First-principles data

layer of (100)-oriented o-Hf0.5Zr0.5O2 with an amorphous SiO2 underlayer, Zr atom (bonded to 6 O at 1.97 to 2.48 Å; 2.2 Å from the defect's centre; 1.5 Å into the orthorhombic Hf0.5Zr0.5O2 from the interface) at an O vacancy with added 2 H (charge +4; 0.7 Å into the amorphous SiO2 from the interface) in a stack | r2SCAN ΔSCF on HSE06 geometries (remark: atoms' shifts narrowly missed their lab check; one small model of the interface; the alloy is an ordered stand-in; the passivant doesn't stay bonded at the defect; a final state kept from drawing electrons into an empty level) | core-level Zr 3d binding-energy shift (relative to the mean line inside the orthorhombic Hf0.5Zr0.5O2 without the defect) 1.50 eV
amorphous ZrO2 on amorphous Al2O3, Zr atom (bonded to 4 O at 1.96 to 2.12 Å; 2.0 Å from the defect's centre; 0.7 Å into the amorphous ZrO2 from the interface) at an O vacancy (charge 0; 1.1 Å into the amorphous Al2O3 from the interface) in a stack | HSE06 ΔSCF (remark: atoms' shifts narrowly missed their lab check; one small model of the interface) | core-level Zr 3d binding-energy shift (relative to the mean line inside the amorphous ZrO2 without the defect) -0.93 eV
monoclinic ZrO2, substitutional carbon on the oxygen site neighboring substitutional gallium on the zirconium site, charge +1, on the O site with 3 Zr at 2.05 to 2.16 Å, atom: Zr with 6 O at 2.05 to 2.28 Å and 1 C at 2.40 Å, 2.1 Å from the defect | HSE06 ΔSCF on r2SCAN geometries (remark: such values missed their lab check, which had only other elements) | core-level Zr 3d binding-energy shift (relative to the perfect crystal) -0.50 eV
HfZrO4 [Pc], Sr on Hf's site next to a vacancy of O, polar orthorhombic phase, Hf and Zr in alternate (001) planes, charge 0, on the O site with 2 Hf at 2.04 to 2.13 Å and 1 Zr at 2.17 Å, atom: Zr with 6 O at 2.01 to 2.18 Å, 2.4 Å from the defect | PBEsol ΔSCF on r2SCAN geometries (remark: such values missed their lab check, which had only other elements) | core-level Zr 3d binding-energy shift (relative to the perfect crystal) 0.02 eV